compound, theory, remark, result
"isolated Mo_ad on Cu(111) (biaxial tension, ε = 3%)", transition-state theory on r2SCAN+rVV10, "not checked against measurements; only a scale, as the barrier is under 3 kT", k_hop per path along the easiest direction (T = 25 °C) 4.9e+11 s⁻¹; k_hop per path along the easiest direction (T = 100 °C) 5.9e+11 s⁻¹; k_hop per path along the easiest direction (T = 250 °C) 7.4e+11 s⁻¹; k_hop per path along the easiest direction (T = 400 °C) 8.4e+11 s⁻¹
a single W adatom on one layer of pseudomorphic Au on Ru(0001), transition-state theory on PBEsol with r2SCAN+rVV10's prefactor, "not checked against measurements; the adatom is metastable, as it's lower once it enters or rearranges the surface; functionals disagree on its spin; the added element's arrangement is assumed; only a scale, as the barrier is under 3 kT", k_hop per path along the easiest direction (T = 400 °C) 1.9e+11 s⁻¹